{"compound": "diamond cubic Si", "space_group": "Fd-3m", "system": "Tc in an interstitial position (Tc_i), charge +1, atom: Tc with 10 Si at 2.43 to 2.74 Å, part of the defect", "method": "r²SCAN ΔSCF", "remark": "such values missed their lab check, which had only other elements; one k-point can split like atoms by about 0.3 eV; less sure, as charge may have moved towards the hole", "ΔEB(Tc 3d) relative to Tc_Si (q = -1) [eV]": 1.76, "final-state component of the Tc 3d CLS (vs. Tc_Si with q = -1) [eV]": -0.11}